crystal & space group & method & result \\
\hline
Cu$_{3}$FeO$_{6}$ & Cmmm, #65 & r²SCAN+U & calculated E$_{g}$^dir 0.47 eV \\
BaZn$_{3}$Sn$_{4}$O$_{12}$ & Im$\bar{3}$, #204 & HSE & calculated E$_{g}$^dir 2.99 eV; bandgap calculated with spin–orbit coupling (SOC) 2.96 eV; calculated lowest direct bandgap including spin-orbit interaction 2.99 eV \\
LaCu$_{3}$Se$_{3}$ & P$\bar{3}$1m, #162 & r²SCAN & calculated E$_{g}$^dir 1.47 eV \\
LiYUSe$_{4}$ & Imma, #74 & HSE & calculated E$_{g}$^dir 2.30 eV \\